Computed values

Compound, System, Method, Remark, TS bond length of the new H-Cl bond [Å], TS bond length of the scissile O-H bond [Å], TS bond length of the scissile Ta-Cl bond [Å], Lower bound for the imaginary frequency ν‡ at the saddle point [cm-1]
a-InGaZnO4 (6.9 OH/nm²), "reaction O-H* + O-TaCl4* → (O)2TaCl3* + HCl (later ligand exchange; following O-H* + TaCl5 → O-TaCl4* + HCl; the grafted Ta is bonded to one O and one OH of the surface), cell area 1.16 nm²", r²SCAN+rVV10, one patch of a glass that a learned potential made, 1.41, 1.42, 3.08, 271